Compound	Symmetry	System	Method	Result
ordered Sc₀.₅Al₀.₅N	No. 156	(11-20) face, 10.0 Å film	DFT (PBEsol)	ionisation energy 4.31 eV
CsKSnCl₆	No. 216	(1 1 0) face, 3.7 Å film	HSE06@PBE	electron affinity 3.81 eV